DFT results

YGa3N4 (space group Pmm2, no. 25), on the lattice of InGa3N4 by DFT-r2SCAN → mean nearest-neighbour distance 1.962 Å, mean distance between the yttrium site and the 4 closest atoms 2.188 Å
ScHfIrAg (space group F-43m, no. 216), on the lattice of ScHfIrRh by DFT-r2SCAN → mean nearest-neighbour distance 2.804 Å, mean distance between the silver site and the 8 closest atoms 2.804 Å
P (space group Amm2), +2% biaxial strain in the (001) plane, other dimensions held by r2SCAN+D3(BJ) → mean nearest-neighbour distance 2.185 Å, shortest bond length from P to its first coordination sphere 2.149 Å, longest P bond length in the first coordination shell 2.329 Å
CrIrTe (space group Cmcm, no. 63), +3.6% shear strain between [010] and [001] by r2SCAN+D3(BJ) → mean nearest-neighbour distance 2.480 Å, shortest bond length from Te to its first coordination sphere 2.624 Å, longest Te bond length in the first coordination shell 2.757 Å
IrC2 (space group Immm, no. 71), on the lattice of IrB2 by DFT-r2SCAN → mean nearest-neighbour distance 1.673 Å, mean distance between the carbon site and the 7 closest atoms 2.210 Å
Cs2Ga2As2O (space group C2/m, no. 12), +2.25% shear strain between [100] and [010] by DFT-HSE06 → mean nearest-neighbour distance 2.443 Å, shortest bond length from Ga to its first coordination sphere 1.872 Å, longest Ga bond length in the first coordination shell 1.872 Å
BaCaBeSb2 (space group Cmc2_1, no. 36), +1.6% biaxial strain in the (100) plane, other dimensions held by DFT-r2SCAN → mean nearest-neighbour distance 2.941 Å, shortest bond length from Sb to its first coordination sphere 2.669 Å, longest Sb bond length in the first coordination shell 2.732 Å
Sc2Cd (space group Cmcm), on the lattice of Sc2Zn by DFT-r2SCAN → mean nearest-neighbour distance 2.924 Å, mean distance between the cadmium site and the 12 closest atoms 3.076 Å